Formula; Space group; Case; Method; Remark; Result
triclinic Ru₂RhCo₃Al₆; #1; -; TASK; doubtful: a missing or small moment may come from starting with too little spin, or none; electronic density of states near the Fermi level (within about 0.4 eV) 0.321 states/eV per atom
monoclinic Cu₂BiO₄; #15; point defect Sb_Bi, 1 in every 4 substituted; vdW-DF-cx; -; "electronic density of states near the Fermi level (within about 0.4 eV) 0.489 states/eV per atom; spin polarization around the Fermi energy 0.20 %; net spin magnetization integrated over the cell 0.124 Bohr magnetons; maximum atom-resolved spin moment 0.029 Bohr magnetons"
rhombohedral LaYSbBi; #160; point defect Zr_La, 25% Zr-doped; HISS; -; electronic density of states near the Fermi level (within about 0.4 eV) 0.202 states/eV per atom
orthorhombic Ti₃VC₃; #63; -; vdW-DF-cx; -; electronic density of states near the Fermi level (within about 0.4 eV) 0.463 states/eV per atom
monoclinic Hf₂RuSi₂; #12; -; optB88-vdW; -; electronic density of states near the Fermi level (within about 0.4 eV) 0.485 states/eV per atom
monoclinic FePt₂Ni₈; #12; -; HISS; -; electronic density of states near the Fermi level (within about 0.4 eV) 0.277 states/eV per atom
BaAg10Zn2; P-1; -; GGA-PBEsol; -; electronic density of states near the Fermi level (within about 0.4 eV) 0.328 states/eV per atom
tetragonal Mg₄RhCu₃; #123; point defect Fe_Rh, 1 in every 4 substituted; r²SCAN+rVV10; -; "electronic density of states near the Fermi level (within about 0.4 eV) 0.366 states/eV per atom; spin polarization around the Fermi energy -6.20 %; net spin magnetization integrated over the cell 3.033 Bohr magnetons; maximum atom-resolved spin moment 2.864 Bohr magnetons"